ordered Mg₀.₃₇₅Zn₀.₅Cd₀.₁₂₅S₀.₂₅Se₀.₂₅Te₀.₅ (space group P1) was studied in vdW-DF2 (remark: doubtful: it includes the strain energy of another functional's geometry), where its ΔH_mix relative to Zn₂Cd₂SSeTe₂ (P4̄) and Mg₂Zn₂SSeTe₂ (P4̄) equals 0.135 meV per atom.
Within PBEsol, ordered Mg₀.₁₂₅Zn₀.₅Cd₀.₃₇₅S₀.₂₅Se₀.₂₅Te₀.₅ (space group P1) is found to have a ΔH_mix relative to Zn₂Cd₂SSeTe₂ (P4̄) and Mg₂Zn₂SSeTe₂ (P4̄) of 0.002 meV per atom and a hole effective mass mh* harmonically averaged over directions of 0.285 m_e.